## bare Mo(110) slab, Mo(CO)6 adsorbed on a full inhibitor layer of CF3COOH (bound by CF3COOH → C2OF3* + O* + ½ H2; 3.9 per nm²), less one molecule per cell,, 1.54 nm² cell
r2SCAN+rVV10 results
shortest distance from the molecule's O to the surface's Mo: 2.78 angstrom
z-position of the precursor Mo relative to the top heavy atom of the undisturbed layer: 1.2 angstrom
q_Bader of the adsorbed molecule: 0.01 e